Computed values

AlGa5P3As3 (P3m1), at 4.5 GPa by PBE0@PBE → calculated E$_g$^dir 2.594 eV
AlCsH$_4$ (Pnma) by PBE (remark: doubtful) → directionally averaged hole effective mass (harmonic mean) 3.280 m_e
zinc-blende GaSb (F-43m), on the lattice of GaBi by PET-OMat-S (machine-learned potential) → bulk modulus B 24 GPa; vs experimental value: unstrained GaSb (F-43m): bulk modulus 56.5 GPa
Ga$_3$Co$_2$LiO$_8$ (Pmna) by r2SCAN → highest spin magnetic moment among all atomic sites 0.000 μ_B
RePdAgIn (F-43m), at 4 GPa by PET-OMat-S (machine-learned potential) → volume per atom 16.9 Å³ per atom
SnZrSe$_3$Te, atomically thin sheet, +3% biaxial strain in its plane by r2SCAN+rVV10+SOC (remark: doubtful) → WF 5.65 eV
GeBi3InSe7 (P3m1) by r2SCAN+rVV10 → volume per atom 27.1 Å³ per atom
Zn$_3$SeTe$_2$ (P$\bar{3}$m1) by r2SCAN → density of states within about 0.2 eV of the Fermi energy 0.329 states/eV per atom